magnesium nickel gold nitride MgNi2AuN (P4/mmm), point defect Sn_Mg, substitution level 1/6 by r2SCAN+SOC -> density of states within about 0.4 eV of the Fermi energy 0.637 states/eV per atom
alpha-TiAu, point defect Ni_Ti, substitution level 1/16 by r2SCAN meta-GGA -> density of states within about 0.4 eV of the Fermi energy 0.652 states/eV per atom